Calculated properties

A neutral As vacancy in Hf6PdAs2 in P31m (27-atom cell, from the pure elements) was studied in r2SCAN meta-GGA, where its defect formation energy equals 4.86 eV.

Neutral antisite B on the Pd sublattice (13-fold site) in calcium yttrium palladium boride (CaYPd8B2) in P-31m (vs. pure elements, 36 atoms/cell) was studied in HSE06 hybrid DFT (remark: doubtful: it includes the strain energy of another functional's geometry), where its defect formation energy equals 2.01 eV.

A neutral Ta monovacancy in Ta3In intermetallic in Pm-3n (32-site supercell, μ_Ta at the Ta-rich limit) was studied in SOGGA11 (remark: doubtful: it includes the strain energy of another functional's geometry), where its defect formation energy equals 1.15 eV.

A neutral Nb vacancy in TiNbCSn in P-3m1 (32-atom cell, from the pure elements) was studied in r2SCAN meta-GGA, where its defect formation energy equals 2.58 eV.

A neutral interstitial Li atom in ordered Ge0.2Si0.8C in C2 (vs. pure elements, 40 atoms/cell) was studied in r2SCAN meta-GGA, where its defect formation energy equals 2.25 eV.

Within PET-OMat-S (machine-learned potential), a neutral Bi monovacancy (4-fold site) in KMg4Bi3 intermetallic in P4/mmm (vs. pure elements, 32 atoms/cell) is found to have a defect formation energy of 1.81 eV.

Within PET-OMat-S (machine-learned potential), a neutral Ca monovacancy in calcium zirconium nitride (CaZr3N4) in P63/mmc (vs. pure elements, 48 atoms/cell) is found to have a defect formation energy of 2.41 eV.

A neutral Co monovacancy in TiCoAl2 intermetallic in P4/mmm (vs. pure elements, 32 atoms/cell) was studied in r2SCAN meta-GGA, where its defect formation energy equals 0.92 eV.

A neutral Au vacancy in RhAuCu4 in F-43m (24-atom cell, from the pure elements) was studied in MACE-MPA-0 (machine-learned potential), where its defect formation energy equals 1.80 eV.

Within r2SCAN meta-GGA, a neutral Ni vacancy in Mg2Ni3In in P63/mmc (36-atom cell, from the pure elements) is found to have a defect formation energy of 1.07 eV.

Within PET-OMat-S (machine-learned potential), a neutral In monovacancy in ordered In0.25Ga0.5Al0.25As in I-4 (vs. pure elements, 40 atoms/cell) is found to have a defect formation energy of 3.00 eV.

Neutral antisite Mo on the Cr sublattice in MoCr2 intermetallic in Fd-3m (24-site supercell, μ_Mo at the Mo-rich limit) was studied in PET-OMat-S (machine-learned potential), where its defect formation energy equals 0.67 eV.